RuO(PhEt) adsorbed on Ru(0001), PhEt: ethylbenzene
functional: rev-vdW-DF2
net charge of the adsorbed species by Bader analysis: -0.37 e
adsorbate-induced work function change, one adsorbate per 1.59 nm²: -1.02 eV
largest harmonic frequency of the adsorbed species: 3105 1/cm

SiBr3 adsorbed on Mo(111)
functional: rev-vdW-DF2
net charge of the adsorbed species by Bader analysis: -0.71 e
adsorbate-induced work function change, one adsorbate per 1.2 nm²: 0.02 eV
largest harmonic frequency of the adsorbed species: 370 1/cm